We ran DFT (PBEsol) on Ni3In in P63/mmc and found that its mean atomic volume is 12.5 A^3/atom.
When magnesium cadmium selenide (Mg2CdSe3) in Cc is calculated with DFT (PBEsol), the mean atomic volume is 26.8 A^3/atom.
When WRu2Al in Fm-3m is calculated with r2SCAN meta-GGA, the mean atomic volume is 14.2 A^3/atom.
We ran SevenNet-0+D3(BJ) (machine-learned potential) on Li2PtO3 (lithium platinate) in C2/m and found that its mean atomic volume is 9.2 A^3/atom.